Computed values

With DD-r²SCAN, we obtain for $\mathrm{Cr_{Hf}}$ in HfZrO$_{4}$ (hafnium zirconate) in Pc (net spin 2 μB at charge 0 and 3 μB at charge -1) (remark: such values missed their lab check) a spectral width of the emission at T = 0 K (e⁻ capture, initial q = 0) of 0.64 eV. With DD-r²SCAN, we obtain for the $\mathrm{V_{Si}}$-$\mathrm{Al_{Si}}$ complex in 4H-carborundum (on the hexagonal site of Si and the quasi-cubic site of Si, net spin 2 μB at charge -1 and 3 μB at charge -2) (remark: the same atoms are lower as another defect; the spin is unsure; may be a broken-symmetry spin state; the pair isn't bound at some charges; such values missed their lab check) a spectral width of the emission at T = 0 K (e⁻ capture, initial q = -1) of 0.33 eV and a PL band width W(0 K) for hole capture by the -2 state of 0.33 eV. With HISS, we obtain for $\mathrm{C_{i}}$ in m-zirconium(IV) oxide (net spin 1 μB at charge -3 and 0 μB at charge -4, in a metastable form at charge -3) (remark: one charge is never the lowest (negative U); the same atoms are lower as another defect; the host also self-traps holes; such values missed their lab check) a PL band width W(0 K) for hole capture by the -4 state of 0.45 eV. With HISS, we obtain for the $\mathrm{V_{O}}$-$\mathrm{Sc_{Hf}}$ complex in baddeleyite-type hafnium(IV) oxide (on the O site with 4 Hf neighbours at a mean 2.20 Å, net spin 1 μB at charge 0 and 0 μB at charge -1, in a metastable form at charge 0) (remark: the host also self-traps holes; such values missed their lab check) a PL band width W(0 K) for hole capture by the -1 state of 0.50 eV. Calculations on the $\mathrm{F_{i}}$-$\mathrm{P_{N}}$ complex in wurtzite gallium mononitride (net spin 0 μB at charge +3 and 1 μB at charge +2, in a metastable form at charge +3) with r2SCAN (remark: it has rearranged away from the named sites; one charge is never the lowest (negative U); one charge would lose its carrier to a band; such values missed their lab check) yield a spectral width of the emission at T = 0 K (e⁻ capture, initial q = +3) of 0.39 eV. Calculations on the $\mathrm{Te_{Si}}$-$\mathrm{Bi_{Si}}$ complex in diamond cubic elemental silicon (net spin 0 μB at charge +3 and 1 μB at charge +2) with HSE06 (remark: one charge is never the lowest (negative U); the pair isn't bound at some charges; such values missed their lab check) yield a spectral width of the emission at T = 0 K (e⁻ capture, initial q = +3) of 0.06 eV.